* monoclinic InGa2Al2N5 in No. 8, neutral N vacancy (next to 3 Ga and 1 In), supercell of 30 atoms: r²SCAN largest local magnetic moment (spin contribution) 0.101 μB
* rhombohedral Li2MgMn3O8 in No. 166, neutral Li antisite on the Mn site, supercell of 28 atoms: r2SCANh calculated maximum gap around the Fermi energy 1.128 eV, calculated electronic gap between occupied and empty levels 0.482 eV, total magnetic moment per cell 12 μB, largest local magnetic moment (spin contribution) 2.643 μB